DFT results

| formula | space group | case | method | remark | defect formation energy [eV] |
|---|---|---|---|---|---|
| Nb10Sn7 | P-31m | neutral Nb interstitial, 34-atom cell, Sn-rich | HSE06 hybrid DFT | doubtful: it includes the strain energy of another functional's geometry | 0.18 |